First-principles data

pseudocubic CdIn2Se4, Vac(In)^0, 28 atoms per supercell by GGA-PBE -> mean outward shift of the defect site's first shell of neighbours -0.703 Å, largest shift of a host atom 1.005 Å
VO2(R), (001) surface, 4.2 Å thick by r²SCAN (remark: doubtful: it includes the strain energy of another functional's geometry) -> surface energy 1.8 J/m²
TiWAl (001) (Fmm2), 7.0 Å thick by GGA-PBEsol -> density of states within about 0.2 eV of the Fermi level 1.396 states/eV per atom
NiSi, slab cut parallel to the (100) plane, ~8 Å thick, outermost Si replaced by Al by GGA-PBE (remark: doubtful) -> density of states within about 0.2 eV of the Fermi level 0.553 states/eV per atom
Sb2Se3 (Pnma), 2D sheet, 1-layer by LDA -> electron affinity 4.6 eV; vs experimental value: Sb2Se3 (Pnma): electron affinity = 4.15 eV
Ga4P2AsSb (R3m), (11-20) surface, 6.1 Å film by GGA-PBE -> ionization energy 5.0 eV
TiS3 (P21/m), 2D sheet, 2-layer by CHGNet 0.3.0+D3(BJ) (machine-learned potential) -> cleavage energy 0.5 J/m²
t-Se, Li(i)^0, (0001) biaxial strain ε = +3%, 27-atom cell, relative to the pure elements by rVV10 (remark: doubtful) -> formation energy -0.8 eV
WMo (C2/m), (100) surface, 13.3 Å film by vdW-DF-cx (remark: doubtful: it includes the strain energy of another functional's geometry) -> surface energy 3.6 J/m²
alpha-quartz SiO2, O(i)^0, 27-atom supercell, O-rich conditions by SevenNet-l3i5 (machine-learned potential) -> formation energy 2.3 eV
NaInS2 (11-20) (R-3m), 3.8 Å thick by GGA-PBE (remark: doubtful: it includes the strain energy of another functional's geometry) -> surface energy 0.3 J/m²
ZrGeO4 (F222), under +1.5% of biaxial strain in the (110) plane (on the ordered crystal's own axes) by HSE06+D3(BJ)-ATM -> computed widest gap near the Fermi level 4.955 eV, computed gap between filled and empty levels 4.955 eV
HfTiTaN3 (P3m1) by PET-OMAD-S (machine-learned potential) -> formation energy -1.7 eV per atom
TiRh3 (Pm-3m), neutral Ti vacancy, 32-atom cell, Ti-rich by r²SCAN (remark: doubtful) -> formation energy 4.9 eV
Rh2Cu (I4/mcm), (101) surface, 9.1 Å film by MACE-MPA-0 (machine-learned potential) -> surface energy 1.5 J/m²
VWN2 (Imm2), Nb substituting for V, 1 in 8 by r2SCAN+rVV10 -> density of states within about 0.4 eV of the Fermi level 0.481 states/eV per atom
GaAlO3 (Cm) by PW91 -> volume 10 Å³ per atom
hcp La (0001), 6.0 Å thick by GGA-PBEsol -> surface energy 0.7 J/m²
α-GeTe (R3m), I substituting for Te, 1 in 16 by LDA -> substitution energy 0.2 eV
MnP-type NiGe by r²SCAN -> density of states within about 0.2 eV of the Fermi level 0.270 states/eV per atom
Sc5In2N7 (R-3m), Ti substituting for Sc (site 1 of 3), 20% Ti by GGA-PBE (remark: doubtful) -> net spin moment of the cell 0.111 μB, largest spin moment on one atom 0.059 μB
Sn2GeSiO8 (Imm2) by r2SCAN+D3(BJ)-ATM -> bulk modulus 229 GPa
TaAsP (C2/m), Vac(Ta)^0, 36 atoms per supercell by GGA-PBEsol -> density of states within about 0.4 eV of the Fermi level 0.262 states/eV per atom
InGaAsSb (R3m) by GGA-PBEsol -> density of states within about 0.4 eV of the Fermi level 0.102 states/eV per atom